Calculated properties

beta-gallium(II) sulfide [P63/mmc], Hg_Ga center, 6.25% Hg by PBEsol+D3(BJ) => calculated gap between filled and empty levels 0.000 eV
Pt2SnS3Se3 [P3m1] by rev-vdW-DF2 => calculated gap between filled and empty levels 0.184 eV
Cd8Zn3HgS2Se10 [P1], Bi substituting for Se (site 4 of 10), 1 in 10 by RPBE => calculated gap between filled and empty levels 0.000 eV
NbTaO5 [P2/m], As_O center (site 5 of 6), 10% As by DFT (LDA) => calculated gap between filled and empty levels 0.000 eV
Ga4In2As5Sb [Cm], Mg_In center (next to 4 As), 16.7% Mg by PBE+D3(BJ) => calculated gap between filled and empty levels 0.000 eV
Cd6Se5Te [P3m1], Ga_Cd center (site 3 of 6), 1 in 18 by DFT-PBEsol (remark: doubtful: the moment doesn't fit the electron count, so bands are partly filled on this k-mesh) => calculated gap between filled and empty levels 0.000 eV
InGaP2 [P3m1], neutral P vacancy (next to 4 In), 32-atom cell by DFT (LDA) => calculated gap between filled and empty levels 0.000 eV
ordered In0.5Ga0.5Sb [P3m1], Zn_In center, 1 in 9 by r²SCAN+rVV10 => calculated gap between filled and empty levels 0.000 eV
ZnHg2Te3 [P1] by DFT-r2SCAN => calculated gap between filled and empty levels 0.089 eV
Ge2Si [P-1], Sn_Ge center (site 3 of 4), 1 in 16 by AM05 => calculated gap between filled and empty levels 0.184 eV
MoW3Se4Te4 [Cm], V_W^× center (next to 5 Se and 1 Te), 24-atom cell by DFT-r2SCAN => calculated gap between filled and empty levels 0.038 eV
SnPbO2 [P4/nmm], N_O center (next to 4 Pb), under +1.6% of biaxial strain in the (001) plane, 25% N by PBEsol+D3(BJ) => calculated gap between filled and empty levels 0.000 eV
In5AlN6 [P3m1], As substituting for N (site 4 of 6), 1 in 24 by DFT-PBE => calculated gap between filled and empty levels 0.000 eV
M'-YTaO4 [P2/c], N substituting for O (3-fold site), 6.25% N by PBE0 => calculated gap between filled and empty levels 3.101 eV, net spin moment of the cell 1 μB, largest spin moment on one atom 0.597 μB
SnSi3 [P-4m2], As substituting for Sn, 1 in 8 by DFT-r2SCAN => calculated gap between filled and empty levels 0.000 eV, calculated widest gap near the Fermi level 0.210 eV
ordered GaAs0.6Sb0.4 [Cm] by revPBE+D3(BJ) => calculated gap between filled and empty levels 0.151 eV
Sn3SeTe2 [P-3m1], P_Se center, under -0.75% of biaxial strain in the (0001) plane ({111} on the underlying cubic axes), 1 in 4 by r²SCAN+rVV10 => calculated gap between filled and empty levels 0.000 eV
chalcopyrite cadmium germanium arsenide [I-42d], V_Cd^× center, 32-atom cell by PBE+D3(BJ) => calculated gap between filled and empty levels 0.000 eV
PbSn2SeTe2 [P3m1], V_Sn^× center (next to 6 Te), 24-atom cell by DFT-PBE => calculated gap between filled and empty levels 0.000 eV
Cu2CdSiSe4 [I-4], neutral Se interstitial, 32-atom cell by DFT-PBE => calculated gap between filled and empty levels 0.174 eV
Nb5TaN6 [Pmm2], V_N^× center (site 3 of 4), 24-atom cell by optB88-vdW => calculated gap between filled and empty levels 0.000 eV
In3AsSb2 [Imm2], S_Sb center (site 1 of 2), under -0.75% of biaxial strain in the (100) plane ({110} on the underlying cubic axes), 25% S by DFT-r2SCAN => calculated gap between filled and empty levels 0.000 eV
ordered In0.25Al0.75Sb [Amm2], Sb_Al^× center (site 2 of 2), 32-atom cell by WC => calculated gap between filled and empty levels 0.086 eV
Cd2SeTe [R3m], Al substituting for Cd (next to 3 Se and 1 Te), 1 in 14 by PBE+D4 => calculated gap between filled and empty levels 0.000 eV